When KPdSn (space group C2/m) is calculated with r2SCAN, the unscreened Drude plasma energy is 2.99 eV, the lowest principal unscreened plasma frequency is 0.32 eV, the energy of the lowest-lying plasmon is 8.39 eV, the onset of interband transitions is 0.31 eV, the plasmonic figure of merit −ε′/ε″ at 633 nm is 0.20 and the α_s (opaque sample) is 51 %.

We ran r2SCAN on Ta6NbMo2 (space group C2/m) and found that its unscreened Drude plasma energy is 5.51 eV, its lowest principal unscreened plasma frequency is 4.40 eV, its energy of the lowest-lying plasmon is 22.79 eV, its plasmonic figure of merit −ε′/ε″ at 633 nm is 0.08, its α_s (opaque sample) is 35 % and its daylight transmittance of a 10 nm film is 23 %.

We ran r2SCAN on tetragonal Co₄InTi₅ (space group P4/mmm, tetragonal) and found that its unscreened Drude plasma energy is 3.17 eV, its lowest principal unscreened plasma frequency is 2.51 eV, its energy of the lowest-lying plasmon is 14.94 eV, its α_s (opaque sample) is 47 %, its daylight transmittance of a 10 nm film is 21 % and its width of the energy range where the principal components of Re ε differ in sign is 0.00 eV.

We ran r2SCAN on rhombohedral CsHgPd₂ (space group R3̄m, rhombohedral) and found that its unscreened Drude plasma energy is 4.76 eV, its lowest principal unscreened plasma frequency is 1.64 eV, its energy of the lowest-lying plasmon is 5.37 eV, its plasmonic figure of merit −ε′/ε″ at 633 nm is 0.10, its α_s (opaque sample) is 51 % and its daylight transmittance of a 10 nm film is 52 %.

We ran r2SCAN on BaSrCuSi3 (space group Fmmm) and found that its unscreened Drude plasma energy is 1.64 eV, its lowest principal unscreened plasma frequency is 1.21 eV, its energy of the lowest-lying plasmon is 12.02 eV, its α_s (opaque sample) is 60 %, its daylight transmittance of a 10 nm film is 33 % and its width of the energy range where the principal components of Re ε differ in sign is 0.00 eV.

We ran r2SCAN on orthorhombic CuSiTa₂ (space group Amm2, orthorhombic) and found that its unscreened Drude plasma energy is 4.33 eV, its lowest principal unscreened plasma frequency is 4.06 eV, its energy of the lowest-lying plasmon is 19.65 eV, its α_s (opaque sample) is 47 %, its daylight transmittance of a 10 nm film is 25 % and its width of the energy range where the principal components of Re ε differ in sign is 0.00 eV.

When orthorhombic AgAu₂Cu₅ (space group Pbam, orthorhombic) is calculated with r2SCAN, the unscreened Drude plasma energy is 7.53 eV, the lowest principal unscreened plasma frequency is 7.39 eV, the plasmonic figure of merit −ε′/ε″ at 633 nm is 1.4, the α_s (opaque sample) is 21 %, the daylight transmittance of a 10 nm film is 42 % and the width of the energy range where the principal components of Re ε differ in sign is 0.00 eV.

We ran r2SCAN on tetragonal B₂NiRu₅Sc₂ (space group P4/mbm, tetragonal) and found that its unscreened Drude plasma energy is 3.42 eV, its lowest principal unscreened plasma frequency is 2.38 eV, its energy of the lowest-lying plasmon is 21.26 eV, its plasmonic figure of merit −ε′/ε″ at 633 nm is 0.58, its α_s (opaque sample) is 36 % and its daylight transmittance of a 10 nm film is 24 %.